When a Ga atom (bonded to 4 O at 1.81 to 1.90 Å) (the higher in coupling of 2 such) in amorphous Ga-Zn mixed oxide with a molar Ga-to-Zn ratio of 2:1 (quenched structure 8, no defects) is calculated with HSE06 on r²SCAN geometries (remark: such values missed their lab check; a learned potential made the glass), the ⁷¹Ga quadrupole coupling C_Q (eQV_zz/h) is 14.3 MHz.
We ran DFT-r2SCAN on a Ga atom (bonded to 5 O at 1.91 to 2.04 Å) in amorphous In-Ga-Zn oxide (In:Ga:Zn = 1:4:1) (defect-free, quenched sample 3) (remark: such values missed their lab check; a learned potential made the glass) and found that its ⁷¹Ga quadrupole coupling C_Q (eQV_zz/h) is 15.3 MHz and its asymmetry parameter η of the electric field gradient tensor is 0.65.
We ran LAK on r²SCAN geometries on a Ga atom (bonded to 4 O; 3.68 Å from the defect) at an O vacancy (charge +2; the missing O was bonded to 3 Zn; nearest metals Zn at 2.1 Å, Zn at 2.7 Å, Zn at 2.7 Å, Ga at 3.2 Å and Zn at 3.3 Å) in amorphous Ga-Zn mixed oxide with a molar Ga-to-Zn ratio of 1:2 (remark: such values missed their lab check; a learned potential made the glass; includes a lasting rearrangement of the glass) and found that its ⁷¹Ga quadrupole coupling C_Q (eQV_zz/h) is 12.6 MHz.
We ran LAK on r²SCAN geometries on a Ga atom (bonded to 4 O; to 6 O without the defect; 2.55 Å from the defect) at an O vacancy (charge 0; the missing O was bonded to 1 In, 2 Ga and 1 Zn; nearest metals Ga at 1.8 Å, In at 1.8 Å, Zn at 2.5 Å, Ga at 2.5 Å and Ga at 3.5 Å) in amorphous 3:2:1 indium-gallium-zinc oxide (remark: such values missed their lab check; a learned potential made the glass) and found that its ⁷¹Ga quadrupole coupling C_Q (eQV_zz/h) is -19.6 MHz.
We ran DFT-r2SCAN on a Ga atom (bonded to 4 O; 3.42 Å from the defect) at interstitial H (charge +1; as a hydroxyl; nearest metals Zn at 2.4 Å, Zn at 2.5 Å, Zn at 2.7 Å, Zn at 2.8 Å and Ga at 3.1 Å) in amorphous 3:1:2 indium-gallium-zinc oxide (remark: such values missed their lab check; a learned potential made the glass) and found that its ⁷¹Ga quadrupole coupling C_Q (eQV_zz/h) is 8.3 MHz and its asymmetry parameter η of the electric field gradient tensor is 0.53.
We ran LAK on r²SCAN geometries on a Ga atom (bonded to 5 O; 3.13 Å from the defect) at interstitial H (charge -1; as H on metal; nearest metals In at 1.8 Å, In at 1.9 Å, In at 2.8 Å, Ga at 3.1 Å and In at 3.5 Å) in amorphous 5:1:6 indium-gallium-zinc oxide (remark: such values missed their lab check; a learned potential made the glass; usually not the lowest form at this charge; includes a lasting rearrangement of the glass) and found that its ⁷¹Ga quadrupole coupling C_Q (eQV_zz/h) is -8.9 MHz.
When a Ga atom (bonded to 4 O; 2.31 Å from the defect) at interstitial H (charge -1; as a hydroxyl; nearest metals Ga at 2.3 Å, In at 2.7 Å, In at 2.8 Å, In at 2.9 Å and In at 3.1 Å) in amorphous In-Ga mixed oxide with a molar In-to-Ga ratio of 3:1 is calculated with DFT-r2SCAN (remark: such values missed their lab check; a learned potential made the glass; metals trap two of the electrons, and in HSE06 such forms are almost never as stable as charge +1; includes a lasting rearrangement of the glass), the ⁷¹Ga quadrupole coupling C_Q (eQV_zz/h) is -20.8 MHz and the asymmetry parameter η of the electric field gradient tensor is 0.66.
When a Ga atom (bonded to 5 O at 1.89 to 2.04 Å) in amorphous In-Ga mixed oxide with a molar In-to-Ga ratio of 1:2 (quenched structure 3, no defects) is calculated with DFT-r2SCAN (remark: such values missed their lab check; a learned potential made the glass), the ⁷¹Ga quadrupole coupling C_Q (eQV_zz/h) is 12.7 MHz and the asymmetry parameter η of the electric field gradient tensor is 0.43.
We ran DFT-r2SCAN on a Ga atom (neighbours O at 1.88, 1.91, 1.95, 1.98 and 2.03 Å; nearest metal In at 3.05 Å; 2.95 Å from the defect) at interstitial H (charge +1; as a hydroxyl; nearest metals Ga at 2.4 Å, Ga at 2.5 Å, Ga at 2.9 Å, In at 3.0 Å and Ga at 3.1 Å) in amorphous In-Ga mixed oxide with a molar In-to-Ga ratio of 1:5 (remark: such values missed their lab check; a learned potential made the glass; includes a lasting rearrangement of the glass) and found that its ⁷¹Ga quadrupole coupling C_Q (eQV_zz/h) is -16.5 MHz and its asymmetry parameter η of the electric field gradient tensor is 0.80.
When a Ga atom (bonded to 5 O at 1.86 to 2.02 Å) in amorphous 1:3:2 indium-gallium-zinc oxide (quenched structure 6, no defects) is calculated with DFT-r2SCAN (remark: such values missed their lab check; a learned potential made the glass), the ⁷¹Ga quadrupole coupling C_Q (eQV_zz/h) is -7.9 MHz and the asymmetry parameter η of the electric field gradient tensor is 0.23.
When a Ga atom (bonded to 4 O; 3.90 Å from the defect) at an O vacancy (charge 0; the missing O was bonded to 3 Ga; nearest metals Ga at 1.6 Å, Ga at 1.7 Å, Ga at 1.8 Å, Ga at 3.2 Å and Ga at 3.4 Å) in Ga2O3 (amorphous) is calculated with HSE06 on r²SCAN geometries (remark: such values missed their lab check; a learned potential made the glass), the ⁷¹Ga quadrupole coupling C_Q (eQV_zz/h) is -20.0 MHz.
When a Ga atom (neighbours O at 1.84, 1.85 and 1.86 Å; H at 1.58 Å; nearest metal Ga at 3.00 Å; 1.58 Å from the defect) at interstitial H (charge -1; as H on metal; nearest metals Ga at 1.6 Å, Zn at 1.9 Å, Ga at 3.0 Å, Ga at 3.2 Å and Ga at 3.2 Å) in amorphous Ga-Zn mixed oxide with a molar Ga-to-Zn ratio of 5:1 is calculated with LAK on r²SCAN geometries (remark: such values missed their lab check; a learned potential made the glass; usually not the lowest form at this charge), the ⁷¹Ga quadrupole coupling C_Q (eQV_zz/h) is -5.0 MHz and the asymmetry parameter η of the electric field gradient tensor is 0.89.
We ran DFT-r2SCAN on a Ga atom (bonded to 4 O at 1.80 to 1.89 Å) in amorphous Ga-Zn mixed oxide with a molar Ga-to-Zn ratio of 1:1 (quenched structure 8, no defects) (remark: such values missed their lab check; a learned potential made the glass) and found that its ⁷¹Ga quadrupole coupling C_Q (eQV_zz/h) is -16.9 MHz and its asymmetry parameter η of the electric field gradient tensor is 0.62.
We ran DFT-r2SCAN on a Ga atom (bonded to 4 O; 2.72 Å from the defect) at interstitial H (charge -1; as H on metal; nearest metals Ga at 1.6 Å, Ga at 2.7 Å, Ga at 2.9 Å, Zn at 3.2 Å and Zn at 3.4 Å) in amorphous In-Ga-Zn oxide (In:Ga:Zn = 1:2:1) (remark: such values missed their lab check; a learned potential made the glass; usually not the lowest form at this charge) and found that its ⁷¹Ga quadrupole coupling C_Q (eQV_zz/h) is -16.1 MHz and its asymmetry parameter η of the electric field gradient tensor is 0.50.
We ran DFT-r2SCAN on a Ga atom (bonded to 4 O; 2.76 Å from the defect) at interstitial H (charge -1; as a hydroxyl; nearest metals Zn at 2.3 Å, Zn at 2.7 Å, Zn at 2.7 Å, Ga at 2.8 Å and In at 2.8 Å) in amorphous 1:1:4 indium-gallium-zinc oxide (remark: such values missed their lab check; a learned potential made the glass; metals trap two of the electrons, and in HSE06 such forms are almost never as stable as charge +1; includes a lasting rearrangement of the glass; the sign means little, as η is near 1) and found that its ⁷¹Ga quadrupole coupling C_Q (eQV_zz/h) is -5.8 MHz and its asymmetry parameter η of the electric field gradient tensor is 0.97.
We ran DFT-r2SCAN on a Ga atom (bonded to 4 O; to 5 O without the defect; 2.39 Å from the defect) at an O vacancy holding one H (charge +1; as H on metal; the missing O was bonded to 2 In and 2 Ga; nearest metals Ga at 2.1 Å, In at 2.2 Å, Ga at 2.4 Å, In at 2.9 Å and In at 3.4 Å) in amorphous In-Ga mixed oxide with a molar In-to-Ga ratio of 1:1 (remark: such values missed their lab check; a learned potential made the glass; the structure isn't a minimum in HSE06) and found that its ⁷¹Ga quadrupole coupling C_Q (eQV_zz/h) is 13.4 MHz and its asymmetry parameter η of the electric field gradient tensor is 0.84.
We ran DFT-r2SCAN on a Ga atom (bonded to 4 O at 1.79 to 1.93 Å) in amorphous In-Ga-Zn oxide (In:Ga:Zn = 4:1:1) (defect-free, quenched sample 5) (remark: such values missed their lab check; a learned potential made the glass) and found that its ⁷¹Ga quadrupole coupling C_Q (eQV_zz/h) is 25.6 MHz and its asymmetry parameter η of the electric field gradient tensor is 0.76.
When a Ga atom (bonded to 4 O; 3.49 Å from the defect) at an O vacancy (charge 0; the missing O was bonded to 1 Ga and 3 Zn; nearest metals Zn at 1.5 Å, Ga at 1.6 Å, Zn at 2.0 Å, Zn at 2.7 Å and Zn at 3.5 Å) in amorphous 1:3:6 indium-gallium-zinc oxide is calculated with DFT-r2SCAN (remark: such values missed their lab check; a learned potential made the glass), the ⁷¹Ga quadrupole coupling C_Q (eQV_zz/h) is 13.7 MHz and the asymmetry parameter η of the electric field gradient tensor is 0.60.
We ran DFT-r2SCAN on a Ga atom (bonded to 4 O at 1.80 to 1.92 Å) in amorphous In-Ga-Zn oxide (In:Ga:Zn = 3:1:1) (defect-free, quenched sample 7) (remark: such values missed their lab check; a learned potential made the glass) and found that its ⁷¹Ga quadrupole coupling C_Q (eQV_zz/h) is 24.2 MHz and its asymmetry parameter η of the electric field gradient tensor is 0.19.
When a Ga atom (bonded to 4 O; 3.75 Å from the defect) (the lower in coupling of 2 such) at an O vacancy holding one H (charge -1; as H on metal; the missing O was bonded to 2 In and 1 Ga; nearest metals In at 2.0 Å, In at 2.1 Å, Ga at 2.1 Å, Zn at 2.7 Å and Zn at 3.2 Å) in amorphous 2:1:1 indium-gallium-zinc oxide is calculated with LAK on r²SCAN geometries (remark: such values missed their lab check; a learned potential made the glass; it may ionize in a larger cell; metals trap two of the electrons, and in HSE06 such forms are almost never as stable as charge +1), the ⁷¹Ga quadrupole coupling C_Q (eQV_zz/h) is -5.0 MHz.
When a Ga atom (bonded to 4 O; 3.14 Å from the defect) at an O vacancy holding two H (charge 0; as two H on metals; the missing O was bonded to 1 In and 2 Ga; nearest metals Ga at 1.8 Å, In at 2.2 Å, Ga at 2.4 Å, Ga at 3.4 Å and Ga at 3.8 Å) in amorphous 2:3:1 indium-gallium-zinc oxide is calculated with LAK on r²SCAN geometries (remark: such values missed their lab check; a learned potential made the glass), the ⁷¹Ga quadrupole coupling C_Q (eQV_zz/h) is 9.1 MHz.
We ran DFT-r2SCAN on a Ga atom (bonded to 4 O; 3.80 Å from the defect) at an O vacancy (charge 0; the missing O was bonded to 1 Ga and 3 Zn; nearest metals Ga at 1.5 Å, Zn at 1.6 Å, Zn at 2.7 Å, Zn at 2.8 Å and Zn at 3.1 Å) in amorphous Ga-Zn mixed oxide with a molar Ga-to-Zn ratio of 1:5 (remark: such values missed their lab check; a learned potential made the glass) and found that its ⁷¹Ga quadrupole coupling C_Q (eQV_zz/h) is 16.8 MHz and its asymmetry parameter η of the electric field gradient tensor is 0.15.
When a Ga atom (bonded to 4 O; 3.23 Å from the defect) at interstitial H (charge +1; as a hydroxyl; nearest metals Ga at 2.5 Å, Ga at 2.5 Å, In at 2.8 Å, In at 2.8 Å and Ga at 3.2 Å) in InGaZnO4 (amorphous) is calculated with LAK on r²SCAN geometries (remark: such values missed their lab check; a learned potential made the glass; includes a lasting rearrangement of the glass), the ⁷¹Ga quadrupole coupling C_Q (eQV_zz/h) is -32.0 MHz.
When a Ga atom (bonded to 4 O; 3.86 Å from the defect) at an O vacancy (charge 0; the missing O was bonded to 2 In and 2 Ga; nearest metals In at 1.8 Å, Ga at 1.8 Å, In at 2.1 Å, Ga at 2.3 Å and Ga at 3.7 Å) in amorphous In-Ga oxide (In:Ga = 2:1) is calculated with HSE06 on r²SCAN geometries (remark: such values missed their lab check; a learned potential made the glass), the ⁷¹Ga quadrupole coupling C_Q (eQV_zz/h) is 16.7 MHz.